Relaxed structures from a DFT study of these cases:
- a Ga vacancy with added H near the interface of amorphous SiO2 on β-Ga2O3(-201)
- a Ga vacancy near the interface of amorphous SiO2 on β-Ga2O3(-201)

They can include metastable forms and reference structures, such as a clean host or a free molecule. Learned potentials proposed many of the starting structures, and made any amorphous part.

A periodic cell (Ga59HO156Si33, charge -2), relaxed in r2SCAN:
249
Lattice="10.5862 0 0 0.3246 10.5813 0 0 0 27.0751" pbc="T T T"
Ga 4.121 6.866 0.328
Ga 8.014 0.604 0.405
Ga 10.29 2.893 0.676
Ga 1.785 4.775 0.705
O 9.812 1.106 0.835
O 3.543 5.176 0.817
O 5.853 7.193 0.906
O 8.066 9.402 0.904
O 1.467 3.025 1.092
O 8.981 6.535 1.053
O 2.093 0.329 1.219
O 10.777 8.891 1.268
O 6.957 1.659 1.421
O 3.053 8.021 1.393
Ga 6.396 8.854 1.378
O 4.146 2.384 1.48
O 6.322 4.48 1.458
O 5.151 10.129 1.528
O 9.088 3.874 1.573
O 0.853 6.004 1.673
Ga 4.588 4.096 2.227
Ga 0.186 0.076 2.298
Ga 7.466 3.25 2.338
Ga 6.616 6.109 2.333
Ga 9.059 8.47 2.288
Ga 5.339 1.221 2.375
Ga 2.506 2.102 2.413
Ga 1.506 7.55 2.463
Ga 3.558 9.614 2.457
Ga 9.717 5.472 2.558
O 7.239 7.995 2.987
O 0.817 1.541 3.293
O 1.738 9.323 3.339
O 9.552 10.062 3.261
O 3.002 3.696 3.377
O 5.102 5.686 3.372
O 10.076 7.293 3.414
O 3.519 0.752 3.471
O 5.804 2.88 3.472
O 7.977 5.307 3.454
O 6.412 0.075 3.622
O 8.577 2.267 3.634
O 0.185 4.371 3.701
O 4.598 8.522 3.667
O 2.376 6.523 3.775
Ga 8.065 0.608 4.196
Ga 10.262 2.687 4.216
Ga 1.884 4.818 4.263
Ga 4.092 6.868 4.302
Ga 6.243 9.035 4.307
Ga 3.444 0.935 5.338
Ga 5.609 3.093 5.299
Ga 7.786 5.248 5.321
Ga 9.956 7.342 5.301
Ga 1.569 9.432 5.264
O 7.315 3.555 5.835
O 9.502 5.65 5.846
O 1.067 7.761 5.824
O 3.263 9.823 5.833
O 5.14 1.398 5.859
O 0.063 0.063 5.979
O 7.913 0.737 6.049
O 2.276 2.159 6.049
O 6.581 6.445 6
O 8.731 8.528 5.972
O 10.121 2.825 6.063
O 4.441 4.283 6.062
O 1.712 4.927 6.104
O 3.874 7.037 6.125
O 6.036 9.175 6.107
Ga 0.72 1.576 7.088
Ga 8.313 2.485 7.096
Ga 2.917 3.681 7.144
Ga 10.522 4.554 7.114
Ga 2.114 6.671 7.11
Ga 7.202 7.94 7.147
Ga 9.396 10.066 7.052
Ga 6.122 0.377 7.171
Ga 5.067 5.805 7.151
Ga 4.261 8.799 7.175
O 9.527 1.237 8.075
O 1.141 3.323 8.129
O 8.961 3.985 8.124
O 0.55 6.1 8.09
O 5.48 7.55 8.129
O 2.684 8.217 8.095
O 7.658 9.696 8.085
O 4.87 10.37 8.105
O 6.788 1.91 8.158
O 3.307 5.435 8.157
O 8.269 6.782 8.246
O 10.452 8.956 8.189
O 1.737 0.477 8.274
O 3.956 2.595 8.332
O 6.109 4.703 8.294
Ga 9.944 7.295 8.761
Ga 1.529 9.404 8.882
Ga 3.395 0.949 8.976
Ga 5.605 3.069 9.022
Ga 7.772 5.144 8.963
Ga 9.4 1.346 9.941
Ga 1.028 3.446 10.028
Ga 7.482 9.785 10.023
Ga 3.19 5.579 10.054
Ga 5.431 7.692 10.07
O 9.228 10.239 10.384
O 0.494 1.775 10.519
O 7.131 8.084 10.462
O 2.711 3.885 10.574
O 4.904 5.994 10.556
O 9.833 7.374 10.611
O 4.189 8.893 10.65
O 7.555 4.897 10.74
O 1.344 9.435 10.691
O 6.01 0.391 10.792
O 3.182 1.137 10.769
O 10.407 4.601 10.807
O 1.989 6.752 10.79
O 5.498 3.174 10.856
H 8.879 7.375 10.885
O 8.362 2.256 11.235
Ga 10.294 9.266 11.678
Ga 5.905 4.927 11.84
Ga 0.383 6.168 11.802
Ga 2.707 8.337 11.767
Ga 1.563 0.743 11.912
Ga 8.843 4.157 11.886
Ga 4.693 10.416 11.931
Ga 6.425 1.829 12.035
Ga 3.653 2.817 11.973
O 10.472 0.267 12.657
O 8.912 8.697 12.659
O 2.962 9.992 12.68
O 4.751 1.527 12.81
O 4.27 4.418 12.83
O 9.159 5.811 12.783
O 0.785 7.85 12.796
Ga 9.119 1.417 12.902
O 2.002 2.342 12.898
O 1.464 5.137 13.018
O 6.557 6.256 12.995
O 3.74 7.263 12.991
O 5.734 9.321 13.077
O 6.922 3.53 13.151
O 7.487 0.739 13.331
O 9.716 3.097 13.296
Ga 7.527 9.461 13.438
Ga 3.148 5.666 13.537
Ga 0.861 3.522 13.712
Ga 5.483 7.604 13.761
Si 8.193 6.522 14.015
Si 0.39 7.837 14.402
O 7.32 7.904 14.525
Si 6.948 3.85 14.777
O 9.612 7.124 14.823
O 0.735 9.338 14.919
O 7.79 5.208 15.012
O 1.529 6.88 15.083
O 0.74 4.125 15.448
O 4.762 7.266 15.426
O 7.6 2.55 15.543
O 5.459 3.963 15.499
O 9.186 0.382 15.641
O 3.097 5.176 15.623
Si 1.437 5.488 15.899
Si 0.419 10.415 16.054
O 1.089 1.124 16.258
Si 8.038 1.266 16.386
O 3.176 2.802 16.426
Si 4.126 4.109 16.367
Si 4.788 8.055 16.773
O 6.781 0.379 16.926
O 3.848 9.405 16.857
O 6.306 8.498 17.203
Si 2.034 2.014 17.255
O 0.9 5.874 17.365
O 0.481 9.56 17.425
O 8.838 1.704 17.726
O 4.423 4.59 17.907
O 4.178 7.173 18.023
Si 6.677 9.824 18.022
O 2.918 1.076 18.218
O 8.029 4.143 18.179
O 1.198 2.945 18.308
Si 3.744 10.144 18.299
Si 10.713 6.261 18.719
O 9.089 6.435 18.692
Si 4.81 5.914 18.784
O 6.413 6.134 18.804
Si 8.379 2.726 18.857
Si 0.958 9.199 18.915
O 5.293 10.187 18.856
Si 7.844 5.477 19.075
O 7.92 9.556 19.051
O 2.538 9.449 19.167
O 0.711 7.648 19.267
O 7.011 2.209 19.58
Si 0.545 3.453 19.706
O 0.467 5.065 19.745
O 10.517 10.082 19.831
O 9.637 2.843 19.867
O 4.266 5.875 20.319
Si 8.969 9.809 20.261
O 7.848 5 20.631
O 1.334 3.068 21.049
O 8.121 0.483 21.118
Si 6.936 1.561 21.07
O 5.509 0.848 21.342
O 9.054 8.572 21.315
O 3.312 10.266 21.716
Si 4.365 5.581 21.92
Si 7.276 4.366 22.007
O 3.518 2.303 22.064
O 7.315 2.748 22.097
Si 4.112 0.823 22.152
O 5.707 4.715 22.173
Si 2.309 3.332 22.299
O 3.002 4.791 22.334
O 0.861 8.789 22.522
Si 9.797 8.673 22.758
Si 2.144 9.773 22.797
O 4.495 6.866 22.907
O 8.247 4.94 23.158
O 1.169 0.587 23.258
O 9.272 10.026 23.501
O 9.3 7.364 23.577
O 4.444 0.586 23.719
O 1.492 3.076 23.704
O 3.031 9.19 24.013
Si 8.259 6.229 24.134
O 6.72 6.648 24.266
Si 0.946 1.704 24.384
Si 5.213 7.207 24.355
O 5.531 8.803 24.517
Si 4.376 9.898 24.623
O 9.958 1.597 24.759
Si 9.01 0.249 24.905
O 8.726 5.793 25.6
O 4.285 6.763 25.584
O 7.698 0.739 25.676
O 1.729 1.387 25.779
O 9.934 9.686 25.901
O 4.101 10.4 26.136
O 0.231 7.225 26.295
O 1.806 9.359 26.328
Si 2.281 0.137 26.676
O 0.142 4.633 26.709
Si 0.374 8.77 26.699
Si 9.797 6.03 26.771

A periodic cell (Ga59HO156Si33, charge -1, net moment 1 μB), relaxed in r2SCAN:
249
Lattice="10.5862 0 0 0.3246 10.5813 0 0 0 27.0751" pbc="T T T"
Ga 4.098 6.845 0.318
Ga 7.991 0.591 0.394
Ga 10.259 2.886 0.671
Ga 1.759 4.76 0.707
O 9.784 1.099 0.842
O 3.515 5.163 0.827
O 5.825 7.176 0.91
O 8.045 9.389 0.9
O 1.431 3.017 1.109
O 8.967 6.538 1.06
O 2.075 0.323 1.224
O 10.763 8.886 1.269
O 6.931 1.641 1.416
O 3.029 8.001 1.392
Ga 6.374 8.839 1.362
O 4.114 2.372 1.481
O 6.291 4.469 1.464
O 5.127 10.11 1.53
O 9.058 3.863 1.578
O 0.827 5.982 1.69
Ga 4.555 4.082 2.225
Ga 0.151 0.067 2.296
Ga 7.435 3.232 2.328
Ga 6.581 6.097 2.338
Ga 9.034 8.449 2.281
Ga 5.311 1.207 2.363
Ga 2.474 2.087 2.414
Ga 3.527 9.601 2.445
Ga 1.479 7.539 2.455
Ga 9.685 5.458 2.559
O 7.206 7.986 2.987
O 0.785 1.522 3.308
O 1.708 9.309 3.339
O 9.521 10.043 3.266
O 2.97 3.681 3.387
O 5.072 5.671 3.385
O 10.042 7.278 3.425
O 3.487 0.738 3.471
O 5.773 2.863 3.466
O 7.944 5.298 3.458
O 6.373 0.072 3.634
O 8.536 2.253 3.646
O 0.137 4.359 3.721
O 4.554 8.518 3.678
O 2.332 6.518 3.79
Ga 8.033 0.588 4.194
Ga 10.224 2.669 4.218
Ga 1.842 4.807 4.254
Ga 4.053 6.858 4.293
Ga 6.205 9.026 4.295
Ga 1.533 9.42 5.248
Ga 3.402 0.925 5.327
Ga 5.573 3.07 5.284
Ga 7.752 5.218 5.315
Ga 9.922 7.319 5.306
O 7.272 3.532 5.847
O 1.025 7.759 5.843
O 3.217 9.819 5.846
O 5.093 1.385 5.873
O 9.452 5.638 5.874
O 0.028 0.04 5.994
O 2.229 2.146 6.045
O 6.562 6.418 6.021
O 8.701 8.504 5.993
O 7.873 0.697 6.061
O 10.067 2.799 6.075
O 4.409 4.26 6.06
O 1.656 4.914 6.102
O 3.845 7.025 6.124
O 6.008 9.153 6.106
Ga 0.674 1.564 7.08
Ga 8.279 2.46 7.092
Ga 2.864 3.67 7.113
Ga 10.472 4.553 7.13
Ga 5.033 5.784 7.129
Ga 2.058 6.661 7.104
Ga 7.19 7.904 7.143
Ga 9.371 10.031 7.054
Ga 6.088 0.339 7.151
Ga 4.23 8.782 7.15
O 9.47 1.198 8.096
O 1.078 3.304 8.138
O 8.918 3.961 8.145
O 3.251 5.406 8.119
O 0.5 6.096 8.117
O 5.451 7.539 8.129
O 2.665 8.194 8.107
O 7.602 9.648 8.114
O 4.837 10.347 8.117
O 6.756 1.867 8.16
O 10.403 8.951 8.235
O 1.692 0.482 8.279
O 3.899 2.594 8.324
O 6.087 4.696 8.289
O 8.231 6.804 8.334
Ga 1.503 9.393 8.848
Ga 5.568 3.05 8.944
Ga 9.916 7.288 8.89
Ga 3.356 0.942 8.953
Ga 7.748 5.14 8.974
Ga 9.304 1.287 9.945
Ga 0.92 3.419 10.024
Ga 3.104 5.528 9.987
Ga 5.331 7.657 10.025
Ga 7.391 9.701 10.008
O 4.817 5.938 10.452
O 9.11 10.19 10.464
O 0.387 1.751 10.552
O 2.611 3.856 10.573
O 9.954 7.44 10.694
O 6.977 8.069 10.653
O 4.164 8.884 10.693
O 1.36 9.499 10.676
O 5.963 0.33 10.826
O 3.13 1.123 10.758
O 5.454 3.121 10.793
O 10.325 4.602 10.83
O 7.499 4.9 10.762
O 2.024 6.747 10.802
O 8.284 2.234 11.242
Ga 10.272 9.111 11.522
Ga 5.765 4.816 11.695
Ga 0.385 6.197 11.721
Ga 2.675 8.338 11.768
Ga 1.498 0.68 11.861
Ga 8.769 4.203 11.937
Ga 4.65 10.422 11.926
Ga 6.389 1.818 11.973
Ga 3.55 2.77 11.955
H 6.836 6.886 12.013
O 10.371 0.198 12.623
O 6.298 6.359 12.652
O 2.936 9.993 12.694
O 4.723 1.544 12.788
O 4.21 4.382 12.789
O 0.827 7.868 12.82
Ga 9.085 1.429 12.879
O 1.915 2.297 12.886
O 9.151 5.874 12.881
O 1.409 5.142 12.984
O 3.672 7.277 13.037
O 6.928 3.637 13.14
O 9.177 9.063 13.07
O 5.697 9.37 13.196
O 9.671 3.112 13.297
O 7.431 0.806 13.355
Ga 3.096 5.644 13.485
Ga 7.47 9.565 13.479
Ga 0.828 3.53 13.699
Ga 5.388 7.632 13.719
Si 8.505 6.521 14.246
O 7.459 7.805 14.271
Si 0.566 7.912 14.436
Si 6.98 3.875 14.774
O 0.897 9.402 14.948
O 7.797 5.267 15.047
O 9.799 7.196 15.001
O 1.669 6.897 15.072
O 0.76 4.185 15.422
O 4.938 7.225 15.425
O 7.669 2.589 15.517
O 5.509 3.991 15.491
O 9.267 0.425 15.608
O 3.154 5.176 15.621
Si 1.512 5.51 15.905
Si 0.493 10.467 16.073
O 1.156 1.169 16.283
Si 8.115 1.302 16.366
O 3.245 2.817 16.429
Si 4.184 4.127 16.379
Si 4.909 8.056 16.759
O 3.958 9.398 16.811
O 6.864 0.394 16.883
O 6.436 8.512 17.141
Si 2.123 2.028 17.282
O 0.964 5.91 17.358
O 0.506 9.598 17.432
O 8.908 1.742 17.702
O 4.492 4.612 17.91
O 4.28 7.191 18
Si 6.779 9.836 17.992
O 3.027 1.071 18.2
O 8.075 4.159 18.175
O 1.295 2.957 18.332
Si 3.833 10.132 18.264
Si 10.777 6.278 18.725
O 9.153 6.438 18.687
Si 4.877 5.932 18.797
O 6.479 6.155 18.823
O 5.385 10.16 18.817
Si 8.435 2.743 18.853
Si 1.018 9.223 18.914
O 8.024 9.576 19.011
Si 7.907 5.485 19.09
O 2.611 9.446 19.112
O 0.765 7.672 19.261
O 7.068 2.205 19.557
Si 0.611 3.465 19.719
O 0.542 5.079 19.739
O 10.594 10.106 19.848
O 9.699 2.858 19.851
O 4.298 5.906 20.314
Si 9.038 9.824 20.259
O 7.914 4.996 20.637
O 8.15 0.485 21.107
Si 6.964 1.564 21.052
O 1.381 3.07 21.063
O 5.525 0.866 21.306
O 9.106 8.578 21.299
O 3.331 10.279 21.715
Si 4.394 5.598 21.919
Si 7.31 4.369 22.008
O 3.553 2.304 22.115
O 7.337 2.751 22.079
O 5.743 4.736 22.145
Si 4.147 0.821 22.155
Si 2.345 3.338 22.324
O 3.039 4.797 22.33
O 0.887 8.796 22.532
Si 9.824 8.674 22.758
Si 2.169 9.784 22.806
O 4.513 6.88 22.908
O 8.272 4.935 23.167
O 1.194 0.597 23.27
O 9.286 10.025 23.494
O 9.312 7.364 23.567
O 4.518 0.55 23.706
O 1.505 3.091 23.716
O 3.059 9.198 24.015
Si 8.27 6.234 24.132
O 6.728 6.643 24.25
Si 0.949 1.716 24.389
Si 5.22 7.196 24.37
O 5.539 8.783 24.592
Si 4.401 9.9 24.639
O 9.957 1.601 24.75
Si 9.014 0.249 24.899
O 8.721 5.811 25.605
O 4.283 6.717 25.58
O 7.697 0.735 25.665
O 1.712 1.403 25.796
O 9.933 9.686 25.901
O 4.097 10.434 26.134
O 0.236 7.221 26.309
O 1.807 9.362 26.328
Si 2.273 0.148 26.676
O 10.706 4.627 26.716
Si 0.375 8.771 26.699
Si 9.789 6.034 26.778

A periodic cell (Ga59HO156Si33, charge -1, net moment 1 μB), relaxed in r2SCAN:
249
Lattice="10.5862 0 0 0.3246 10.5813 0 0 0 27.0751" pbc="T T T"
Ga 4.126 6.857 0.322
Ga 8.018 0.602 0.395
Ga 10.293 2.894 0.663
Ga 1.789 4.773 0.702
O 9.812 1.11 0.841
O 3.546 5.174 0.835
O 5.855 7.186 0.911
O 8.073 9.401 0.905
O 1.464 3.03 1.107
O 8.992 6.538 1.057
O 2.095 0.332 1.224
O 10.784 8.892 1.27
O 6.965 1.653 1.425
O 3.06 8.014 1.394
Ga 6.402 8.85 1.359
O 4.149 2.384 1.482
O 6.327 4.482 1.466
O 5.158 10.123 1.53
O 9.097 3.87 1.583
O 0.865 5.993 1.691
Ga 4.59 4.095 2.227
Ga 0.187 0.078 2.291
Ga 7.47 3.247 2.33
Ga 6.618 6.11 2.339
Ga 9.065 8.466 2.282
Ga 5.343 1.219 2.365
Ga 2.507 2.099 2.412
Ga 3.559 9.612 2.444
Ga 1.515 7.548 2.458
Ga 9.724 5.469 2.553
O 7.239 7.998 2.989
O 0.821 1.535 3.304
O 1.742 9.319 3.34
O 9.555 10.06 3.266
O 3.01 3.688 3.391
O 5.112 5.683 3.391
O 10.081 7.293 3.417
O 3.52 0.748 3.47
O 5.808 2.879 3.471
O 7.985 5.315 3.461
O 6.404 0.086 3.635
O 8.572 2.276 3.649
O 0.179 4.381 3.727
O 4.587 8.529 3.679
O 2.374 6.531 3.796
Ga 8.065 0.61 4.182
Ga 10.264 2.687 4.209
Ga 1.888 4.818 4.258
Ga 4.095 6.869 4.303
Ga 6.236 9.039 4.292
Ga 3.444 0.933 5.326
Ga 5.611 3.094 5.288
Ga 7.795 5.239 5.317
Ga 9.969 7.333 5.291
Ga 1.579 9.426 5.251
O 1.07 7.764 5.846
O 5.134 1.404 5.867
O 7.312 3.555 5.853
O 9.498 5.657 5.879
O 3.262 9.828 5.851
O 0.074 0.055 5.983
O 7.914 0.729 6.048
O 6.594 6.43 6.025
O 8.745 8.513 5.989
O 2.283 2.155 6.055
O 10.124 2.82 6.066
O 4.45 4.277 6.076
O 1.723 4.923 6.109
O 3.896 7.037 6.139
O 6.042 9.165 6.104
Ga 9.408 10.063 7.031
Ga 6.123 0.375 7.146
Ga 0.727 1.571 7.076
Ga 8.318 2.478 7.09
Ga 2.924 3.675 7.138
Ga 10.533 4.543 7.108
Ga 2.129 6.664 7.105
Ga 7.214 7.929 7.13
Ga 5.078 5.793 7.152
Ga 4.272 8.798 7.172
O 9.528 1.23 8.076
O 1.144 3.314 8.137
O 8.971 3.973 8.137
O 0.569 6.085 8.101
O 2.702 8.206 8.109
O 7.654 9.691 8.079
O 4.885 10.365 8.117
O 6.797 1.893 8.172
O 3.319 5.433 8.169
O 5.507 7.558 8.161
O 10.448 8.961 8.195
O 1.735 0.484 8.284
O 3.954 2.597 8.345
O 6.109 4.702 8.316
O 8.255 6.795 8.298
Ga 9.958 7.287 8.721
Ga 1.537 9.402 8.854
Ga 3.399 0.946 8.969
Ga 5.609 3.059 9.015
Ga 7.78 5.125 8.963
Ga 9.392 1.35 9.931
Ga 1.024 3.436 10.024
Ga 7.468 9.842 9.965
Ga 3.194 5.573 10.055
Ga 5.436 7.689 10.076
O 9.214 10.238 10.377
O 0.474 1.772 10.547
O 7.171 8.118 10.486
O 2.7 3.885 10.589
O 4.904 6.007 10.584
O 9.855 7.363 10.589
O 4.206 8.892 10.658
O 1.342 9.421 10.668
O 6 0.387 10.806
O 3.169 1.127 10.77
O 10.399 4.588 10.814
O 7.555 4.907 10.75
O 1.994 6.743 10.818
H 8.901 7.295 10.835
O 5.498 3.176 10.854
O 8.345 2.24 11.243
Ga 10.276 9.216 11.61
Ga 2.711 8.334 11.741
Ga 5.903 4.916 11.847
Ga 0.388 6.143 11.802
Ga 1.522 0.722 11.906
Ga 8.835 4.148 11.892
Ga 4.653 10.437 11.921
Ga 6.411 1.846 12.023
Ga 3.629 2.812 11.977
O 8.645 8.646 12.405
O 10.405 0.189 12.64
O 2.927 9.98 12.67
O 4.743 1.531 12.81
O 4.264 4.412 12.831
O 9.145 5.812 12.785
O 0.672 7.882 12.783
Ga 9.111 1.406 12.901
O 1.975 2.315 12.9
O 1.451 5.123 13.022
O 6.547 6.278 12.998
O 3.695 7.26 13.009
O 5.658 9.324 13.084
O 6.921 3.541 13.155
O 7.478 0.726 13.342
O 9.71 3.079 13.296
Ga 7.418 9.511 13.473
Ga 3.136 5.645 13.55
Ga 0.853 3.506 13.726
Ga 5.427 7.602 13.762
Si 8.151 6.524 13.991
Si 0.39 7.86 14.413
O 7.303 7.951 14.498
Si 6.945 3.858 14.789
O 9.553 7.237 14.753
O 0.756 9.351 14.924
O 7.778 5.232 15.011
O 1.487 6.859 15.063
O 4.775 7.253 15.438
O 7.606 2.558 15.537
O 5.456 3.979 15.495
O 0.725 4.123 15.452
O 9.204 0.4 15.623
O 3.087 5.186 15.613
Si 1.427 5.48 15.909
Si 0.431 10.429 16.066
O 1.104 1.132 16.263
Si 8.055 1.276 16.388
O 3.175 2.817 16.412
Si 4.125 4.122 16.371
Si 4.804 8.058 16.783
O 3.863 9.407 16.848
O 6.804 0.376 16.911
O 6.327 8.501 17.186
Si 2.052 2.022 17.263
O 0.891 5.888 17.362
O 0.478 9.563 17.425
O 8.86 1.718 17.718
O 4.416 4.606 17.905
O 4.191 7.184 18.031
Si 6.699 9.823 18.017
O 2.955 1.088 18.206
O 8.048 4.149 18.177
O 1.217 2.952 18.311
Si 3.762 10.15 18.294
Si 10.719 6.269 18.734
O 9.097 6.441 18.702
Si 4.817 5.921 18.795
O 6.421 6.131 18.795
O 5.312 10.182 18.844
Si 8.398 2.732 18.859
Si 0.966 9.21 18.92
O 7.942 9.555 19.039
Si 7.852 5.478 19.082
O 2.547 9.466 19.153
O 0.727 7.656 19.267
O 7.029 2.206 19.569
Si 0.564 3.456 19.714
O 0.487 5.069 19.746
O 10.526 10.093 19.832
O 9.656 2.845 19.867
O 4.274 5.88 20.326
Si 8.978 9.81 20.264
O 7.85 4.997 20.632
O 1.357 3.067 21.049
O 8.114 0.477 21.118
Si 6.936 1.563 21.062
O 5.5 0.864 21.316
O 9.07 8.57 21.311
O 3.312 10.277 21.719
Si 4.369 5.586 21.93
Si 7.278 4.365 22.012
O 3.525 2.307 22.107
O 7.316 2.747 22.09
Si 4.12 0.826 22.156
O 5.711 4.719 22.177
Si 2.315 3.338 22.314
O 3.005 4.799 22.34
O 0.871 8.792 22.527
Si 9.807 8.671 22.758
Si 2.152 9.778 22.806
O 4.501 6.874 22.913
O 8.254 4.937 23.159
O 1.176 0.588 23.276
O 9.277 10.022 23.5
O 9.307 7.362 23.576
O 4.487 0.564 23.71
O 1.48 3.087 23.709
O 3.046 9.193 24.016
Si 8.264 6.229 24.131
O 6.726 6.644 24.265
Si 0.939 1.714 24.389
Si 5.217 7.199 24.366
O 5.534 8.79 24.568
Si 4.39 9.899 24.631
O 9.95 1.602 24.759
Si 9.01 0.249 24.9
O 8.73 5.796 25.601
O 4.286 6.731 25.586
O 7.695 0.732 25.673
O 1.712 1.405 25.795
O 9.938 9.691 25.905
O 4.1 10.429 26.134
O 0.241 7.226 26.302
O 1.813 9.366 26.332
Si 2.279 0.151 26.674
O 0.145 4.635 26.714
Si 0.381 8.775 26.698
Si 9.801 6.034 26.767
